formula; space group; system; theory; remark; result
pristine Mo(110); -; "C atom (in C6H18N3Ti; bonded to 3 H and N; C-N 1.46 Å; one of 5 alike) of the adsorbed product of the step Ti(NMe2)4 → Ti(NMe2)3* + NMe2*, θ = 0.89 nm⁻²"; RPBE ΔSCF on r2SCAN+rVV10 geometries; "not checked against measurements; the product may have lower forms"; core-level C 1s binding-energy shift (relative to C bonded to 3 H and N in gaseous Ti(NMe2)4, a mean over 8 such atoms, after adding the adsorbate-free surface's work function) -0.70 eV
barium and niobium co-doped o-ZrO₂ (Pbcn), dopant contents 6.25% Ba and 12.5% Nb of cation sites; -; fully relaxed Zr₂₆Nb₄Ba₂O₆₄ supercell, one special quasi-random structure; r2SCAN+rVV10; -; "mean net Bader charge of Nb 2.88 e; mean net Bader charge of Zr 2.69 e; mean net Bader charge of Ba 1.57 e; mean net Bader charge of O -1.32 e"
Si DB backed by three Si atoms near the Si(001)/HfO₂ interface; -; 0.6 Å into the Si from interface 1, the upper (001) face of Si against HfO2, total charge 0, reaction: Si• + NH3 → Si-NH2 + H; LC-ωPBE; "one path at one site in one model; the bonds that change differ from those named; the released atom ends up bonded, not free; the products have a lower arrangement; not checked against measurements"; final-state energy relative to the isolated neutral dangling bond and gas-phase NH₃ 0.73 eV
W/Ti(0001) (single adatom, 3% biaxial tensile strain); -; -; r2SCAN+rVV10; "not checked against measurements; functionals disagree on its spin"; "lowest-barrier direction's hop activation energy 0.128 eV; E_a for exchange with a surface atom 0.496 eV"
perovskite PbTiO₃:Zr (2 Zr_Ti per 8 f.u.); -; single quasirandom supercell, fully relaxed at zero pressure, P4mm phase, pseudocubic lattice parameters a ≤ b ≤ c; DFT-PBEsol; "not checked against measurements; functionals give different forms of the perovskite cell; the cell is polar, so this may be a frozen ferroelectric's response; includes local shifts around the defects"; formal-charge ionic polarization 62.5 μC/cm2
YCoGe2; Cmcm; -; RPBE; not checked against measurements; "EPC constant λ 0.455; transport electron-phonon coupling constant λ_tr along a 0.421; transport electron-phonon coupling constant λ_tr along b 0.447; transport electron-phonon coupling constant λ_tr along c 0.442; logarithmic average phonon frequency ω_log 13.1 meV"
gas-phase reaction CoCp2 + SiF(OSiH3)3 → CoCpF + Si(OSiH3)3(cyclo[CHCHCHCHCH]); -; "second reactant: a molecular model of a fluoride; surface modeled: silica"; PW6B95-D3(BJ)//ωB97X-D3(BJ); not checked against measurements; 298 K reaction enthalpy 186.4 kJ/mol
the reaction SiH3Cl* → SiH3* + Cl* on Ni/Si-terminated NiSi(111) precovered with 8.6 CO per nm²; -; 1.16 nm² cell; RPBE//rev-vdW-DF2; "the surface itself rearranges; the layer rearranges into a higher form than its reference, and a lower one may exist; the barrier may be too high, as the path starts above the reactants' lowest state"; reverse activation barrier from the separately adsorbed products 2.53 eV
amorphous GaZnO_x (Ga/Zn = 2/1); -; "O atom (bonded to 3 Ga; 3.64 Å from the defect) at interstitial H (charge +1; as a hydroxyl; nearest metals Zn at 2.3 Å, Ga at 2.4 Å, Zn at 2.5 Å, Ga at 2.7 Å and Ga at 3.2 Å)"; HSE06 on r2SCAN geometries; "such values missed their lab check; a learned potential made the glass; includes a lasting rearrangement of the glass"; ¹⁷O quadrupolar coupling constant C_Q 5.38 MHz
single V atom on freestanding 1T-TiS₂ monolayer with two S vacancies at nearest sites on opposite faces; -; at the preferred binding site; r2SCAN+rVV10; "the spin state depends on the k-mesh; a lower state that displaces an atom of the sheet isn't counted"; "V magnetic moment (Hirshfeld) 1.68 Bohr magnetons; M_tot 5 Bohr magnetons"
orthorhombic Sc₃OsC₄; Immm, no. 71; -; DFT-PBEsol; "not checked against measurements; the lattice has imaginary phonons at 295 K in one or more functionals"; "specific Sharvin conductance, (001) plane 0.214 ×10¹⁵ S/m²; specific Sharvin conductance, (100) plane 0.322 ×10¹⁵ S/m²; specific Sharvin conductance, (010) plane 0.677 ×10¹⁵ S/m²; specific Sharvin conductance, (110) plane 0.484 ×10¹⁵ S/m²; specific Sharvin conductance, (101) plane 0.322 ×10¹⁵ S/m²; specific Sharvin conductance, (011) plane 0.641 ×10¹⁵ S/m²"
GaN; -; W at an interstitial site (Wᵢ), charge +1, spin 1/2, about Cs symmetry, nucleus: W with 3 N at 1.81 to 2.16 Å and 4 Ga at 2.34 to 2.71 Å, part of the defect and with the most spin; PBEsol on HSE06 geometries; "transition-metal guests' couplings missed their lab check; much of the isotropic part may be the PAW potential's error; the PAW potential made test molecules' isotropic parts too large; the orbital term is left out, and may be large; the isotropic part lacks core polarization"; A_iso(¹⁸³W) -11.6 MHz
galena (PbS); -; Mg atom occupying a Pb lattice site (Mg(Pb)); r2SCAN+rVV10; -; "shortest Mg–S separation, defect charge 0 2.64 Å; magnitude of the Mg displacement from its lattice site for defect charge 0 0.00 Å"
Ni(CH₂CHCH₂)₂* dissociation to Ni(CH₂CHCH₂)* and CH₂CHCH₂* on the Si-terminated NiSi₂(111) surface at a precoverage of 15.6 Ni nm⁻²; -; surface cell area 1.15 nm²; RPBE//rev-vdW-DF2; "an earlier saddle may be higher; it binds differently on the clean surface; the top lies below the separated reactants or products"; coverage-induced shift of the transition-state energy from its clean-surface value, both relative to the gas phase 0.62 eV
first transition state in the aqueous cleavage of the Hf-O bond of HfF3-OSi(OH)3 (a cluster model of a silicate of Hf) by H3PO4; -; "3 further explicit waters, etchant at 1 mol/L, a path on which the metal first binds the new group; at this point: Hf-O forms"; ωB97M-V/SMD//B3LYP-D4; -; "Hf-O WBO (bond to leaving group) 0.70; IAO net charge q(Hf) of the central atom 1.88 e; IAO charge on the leaving O -0.98 e; Wiberg bond index of the forming Hf–O bond 0.04"
wurtzite ZnO; P63mc; Li on Zn's site next to S on O's site, charge 0, spin 1/2, about Cs symmetry, nucleus: Zn with 3 O at 1.93 to 1.95 Å and 1 S at 2.30 Å, 2.3 Å from the atom with the most spin; DD-PBE0 on HSE06 geometries; this charge is never the stable one; "C_Q(⁶⁷Zn) 21.4 MHz; spin density integrated over the atom's Voronoi cell 0.016 electrons"